{"compound": "NaCaSb", "space_group": "No. 216", "method": "HSE", "strong-absorption onset (α = 10 μm⁻¹) [eV]": 2.652, "reflectance at 589 nm [%]": 23.49, "RI at 589 nm": 2.881, "k (589 nm)": 0.000, "RI at 193 nm": 0.628, "k (193 nm)": 1.968}
{"compound": "Al2NbW5", "space_group": "No. 65", "method": "HSE", "volume [Å^3/atom]": 15.8}